[DFT-r2SCAN] diamond cubic Si [Fd-3m], Au on Si's site next to N on Si's site, charge +1, Cs symmetry, local vibrational mode: the 2nd highest of 2: fraction of the mode's kinetic energy localized on the defect's N atom = 0.78, mode KE fraction on one Si at 1.86 Å from defect N (max. of 3 values) = 0.11, 2nd highest kinetic energy distribution (KED) fraction among the 3 silicon atoms 1.86 Å from the defect's nitrogen = 0.04, kinetic energy fraction of the mode localised on the 3rd largest contributor of the 3 Si neighbours at 1.86 Å from the defect N = 0.04, displacement angle θ relative to ⟨111⟩ (defect N) = 20 degrees